Simulation summary

* LaScO3/Pb0.5Ba0.5HfO3, coherently strained to (001)-oriented LaScO3: a dielectric-dependent hybrid+SOC ΔEv (LaScO3 relative to Pb0.5Ba0.5HfO3) -0.492 eV, computed band gap Eg of LaScO3 6.17 eV, computed band gap Eg of Pb0.5Ba0.5HfO3 4.00 eV
* CuAu(101)/B-type pentoxide-type Ta2O5(100): r2SCAN+rVV10 (remark: this method failed a lab check: a work of adhesion's change between two substrates) ideal work of separation 0.830 J/m², work of adhesion (limited to the metal's work of cohesion) 0.834 J/m², wetting angle 114 degrees
* SrSnO3/Sr0.5Ba0.5ZrO3, coherently strained to (001)-oriented SrSnO3: a dielectric-dependent hybrid+SOC ΔEv (SrSnO3 relative to Sr0.5Ba0.5ZrO3) -0.206 eV, computed band gap Eg of SrSnO3 4.28 eV, computed band gap Eg of Sr0.5Ba0.5ZrO3 5.59 eV
* Ag(110) [Fm-3m] deposited on InVO4(112) [Cmcm]: r2SCAN+rVV10 shortest interatomic distance across the interface 2.26 angstrom, interfacial dipole -1.57 eV